Computed values

[RPBE] single Pd adatom on the Rh(111) surface (remark: the same calculation in r2SCAN+rVV10 missed its lab check on metal adatoms): adsorption energy from the free atom (negative if bound) = -2.685 eV
[r²SCAN+rVV10] isolated Ir(ads) on biaxially strained Ag(111) (ε = −1.5%, compressive) (remark: this method missed its lab check on metal adatoms; functionals disagree on its spin): adsorption energy from the free atom (negative if bound) = -3.203 eV
[RPBE] single In adatom on the Au(111) surface (remark: the same calculation in r2SCAN+rVV10 missed its lab check on metal adatoms): adsorption energy from the free atom (negative if bound) = -2.226 eV
[PBEsol] single Ag adatom on the Mg(0001) surface (remark: the same calculation in r2SCAN+rVV10 missed its lab check on metal adatoms): adsorption energy from the free atom (negative if bound) = -2.446 eV
[RPBE] a single H adatom on bare TaC(100) (remark: not checked against measurements): adsorption energy from the free atom (negative if bound) = -2.260 eV
[r²SCAN+rVV10] a single V adatom on bare TiN(111), ending in Ti (remark: this method missed its lab check on metal adatoms; the program warned about an electronic state; the slab's magnetism may be an artefact): adsorption energy from the free atom (negative if bound) = -4.226 eV
[PBEsol] single Pt adatom on the Hf(0001) surface (remark: the same calculation in r2SCAN+rVV10 missed its lab check on metal adatoms): adsorption energy from the free atom (negative if bound) = -8.090 eV
[r²SCAN+rVV10] one Sn atom adsorbed on bare β-Mo2N-type tetragonal W2N(001) (remark: this method missed its lab check on metal adatoms; the slab's magnetism may be an artefact; the surface is metastable, as it has a lower form): adsorption energy from the free atom (negative if bound) = -4.942 eV
[HSE06+D3(BJ)//r²SCAN+rVV10] individual Al atom on an uncovered GaAs(110) substrate (remark: the same calculation in r2SCAN+rVV10 missed its lab check on metal adatoms): adsorption energy from the free atom (negative if bound) = -2.298 eV
[HSE06+D3(BJ)//r²SCAN+rVV10] single Sb atom adsorbed on monolayer 1T-SnS2 (remark: not checked against measurements; the program warned about an electronic state): adsorption energy from the free atom (negative if bound) = -0.844 eV
[RPBE] single W adatom on Ta(110) with Ti in a quarter of its top layer (remark: the same calculation in r2SCAN+rVV10 missed its lab check on metal adatoms; the added element's arrangement is assumed): adsorption energy from the free atom (negative if bound) = -6.074 eV
[rev-vdW-DF2] individual B atom on an uncovered MgO(100) substrate (remark: not checked against measurements): adsorption energy from the free atom (negative if bound) = -2.513 eV
[RPBE] a single Nb adatom on W(110) (remark: the same calculation in r2SCAN+rVV10 missed its lab check on metal adatoms): adsorption energy from the free atom (negative if bound) = -6.073 eV
[r²SCAN+rVV10] individual Cl atom on an uncovered InAs(110) substrate (remark: not checked against measurements): adsorption energy from the free atom (negative if bound) = -2.484 eV
[RPBE] single Os adatom on the Cu(111) surface (remark: the same calculation in r2SCAN+rVV10 missed its lab check on metal adatoms): adsorption energy from the free atom (negative if bound) = -3.111 eV
[RPBE] a single Mo adatom on Pt(111) under 3% of biaxial compression (remark: the same calculation in r2SCAN+rVV10 missed its lab check on metal adatoms; functionals disagree on its spin): adsorption energy from the free atom (negative if bound) = -3.799 eV
[r²SCAN+rVV10] a single Al adatom on Ni(100) (remark: this method missed its lab check on metal adatoms): adsorption energy from the free atom (negative if bound) = -4.618 eV
[HSE06+D3(BJ)//r²SCAN+rVV10] single Al adatom on monolayer h-BN under 1.5% of biaxial tension (remark: the same calculation in r2SCAN+rVV10 missed its lab check on metal adatoms): adsorption energy from the free atom (negative if bound) = -0.425 eV
[HSE06+D3(BJ)//r²SCAN+rVV10] single Ti adatom on a WSe2 monolayer (remark: the same calculation in r2SCAN+rVV10 missed its lab check on metal adatoms): adsorption energy from the free atom (negative if bound) = -1.546 eV
[r²SCAN+rVV10] single Sn adatom on the Ir(111) surface (remark: this method missed its lab check on metal adatoms): adsorption energy from the free atom (negative if bound) = -4.960 eV
[RPBE] isolated Ag(ads) on biaxially strained Al(111) (ε = −1.5%, compressive) (remark: the same calculation in r2SCAN+rVV10 missed its lab check on metal adatoms): adsorption energy from the free atom (negative if bound) = -1.754 eV
[PBEsol] single adsorbed gold atom on (0001)-oriented titanium strained 3% in biaxial tension (remark: the same calculation in r2SCAN+rVV10 missed its lab check on metal adatoms): adsorption energy from the free atom (negative if bound) = -4.682 eV
[RPBE] single Pt adatom on the Nb(100) surface (remark: the same calculation in r2SCAN+rVV10 missed its lab check on metal adatoms): adsorption energy from the free atom (negative if bound) = -6.583 eV
[PBEsol] single Mg adatom on a MoSe2 monolayer (remark: the same calculation in r2SCAN+rVV10 missed its lab check on metal adatoms): adsorption energy from the free atom (negative if bound) = -0.433 eV